Simulation summary

trigonal ordered Si0.5Sn0.5 [P-3m1, no. 164] by SG4 -> cell volume per atom 26.7 Å³/atom